DFT results

crystal, system, method, remark, "log10 of the equilibrium fractional coverage by the intact molecule, ignoring reactions (250 °C)"
"SiOCH, modeled as methylated amorphous SiO2 with 2.8 Si-CH3 and 1.4 OH per nm²", "RuO4 adsorbed on a full inhibitor layer of octylphosphonic acid (bound by OctPO3H2 + OH* → PC8H18O3* + H2O; 0.7 per nm²), 1.45 nm² cell, gas at 10 Pa", transition-state theory on r²SCAN+rVV10, not checked against measurements; one patch of a glass that a learned potential made; the slab may have a lower form; with estimated vibrations, -7.3
a-Al2O3 with a surface OH coverage of 7.2 per nm², "Mo(CO)6 adsorbed on a full inhibitor layer of (dimethylamino)trimethylsilane (bound by SiMe3(NMe2) + H* → SiC3H9* + C2H7N; 2.7 per nm²), 1.11 nm² cell, gas at 10 Pa", transition-state theory on optB88-vdW//r²SCAN+rVV10, not checked against measurements; one patch of a glass that a learned potential made; the slab has a lower form; with estimated vibrations, -5.4
bare (110) face of molybdenum, "tricarbonyl(cycloheptatriene)molybdenum adsorbed on a full inhibitor layer of (dimethylamino)trimethylsilane (bound by SiMe3(NMe2) → SiC5H14N* + ½ H2; 2.0 per nm²), less one molecule per cell,, 1.54 nm² cell, gas at 10 Pa", transition-state theory on r²SCAN+rVV10, not checked against measurements; the adsorbed molecule has taken so much charge that it has all but reacted; with estimated vibrations, 0.0
bare (0001) face of ruthenium, "HfCl4 adsorbed on a full inhibitor layer of ethanethiol (bound by EtSH → C2H5S* + ½ H2; 6.3 per nm²), less one molecule per cell,, 1.57 nm² cell, gas at 10 Pa", transition-state theory on r²SCAN+rVV10, not checked against measurements; with estimated vibrations, -10.4